Ni2TiSnO6 (space group R3) | MACE-MPA-0 (machine-learned potential) | stiffness matrix element C44: 79.19 GPa
N-phase NaNbO$_{3}$ | DFT (PBEsol) | stiffness matrix element C44: 42.61 GPa | Voigt-Reuss-Hill Poisson ratio ν$_{VRH}$: 0.300 | v$_{L}$ (polycrystal): 6.443 km/s | isotropic aggregate V$_{S}$: 3.446 km/s | Debye temperature from elastic wave velocities: 501.7 K
CoNi$_{2}$ (space group P-3m1) | MEAM (force field) | stiffness matrix element C44: 81.24 GPa | Voigt-Reuss-Hill Poisson ratio ν$_{VRH}$: 0.307 | v$_{L}$ (polycrystal): 6.118 km/s | isotropic aggregate V$_{S}$: 3.228 km/s | Debye temperature from elastic wave velocities: 483.5 K
ZrWN$_{2}$ (space group P-6) | PET-MAD-S 1.6 (machine-learned potential) | stiffness matrix element C44: 170.4 GPa | Voigt-Reuss-Hill Poisson ratio ν$_{VRH}$: 0.273
WMoB4 (space group P-6m2) | PET-OMAD-S (machine-learned potential) | stiffness matrix element C44: 213.8 GPa
HfMoN$_{2}$ (space group P-6) | MACE-MPA-0 (machine-learned potential) | stiffness matrix element C44: 79.48 GPa | highest zone-center phonon frequency of the computed cell: 515.3 1/cm | Voigt-Reuss-Hill Poisson ratio ν$_{VRH}$: 0.388 | v$_{L}$ (polycrystal): 5.506 km/s | isotropic aggregate V$_{S}$: 2.353 km/s | Debye temperature from elastic wave velocities: 350.1 K
LaLuRh6B4 (space group P6/mmm) | SevenNet-0 (machine-learned potential) | stiffness matrix element C44: 71.85 GPa | highest zone-center phonon frequency of the computed cell: 565.8 1/cm | ΔE$_{mix}$ vs. P6/mmm LaRh$_{3}$B$_{2}$ and P6/mmm LuRh$_{3}$B$_{2}$: 3.708 meV per atom | Voigt-Reuss-Hill Poisson ratio ν$_{VRH}$: 0.352 | v$_{L}$ (polycrystal): 5.365 km/s | isotropic aggregate V$_{S}$: 2.564 km/s
BaCuCoAs$_{2}$ (space group I-4m2) | PET-OMat-S (machine-learned potential) | stiffness matrix element C44: 33.32 GPa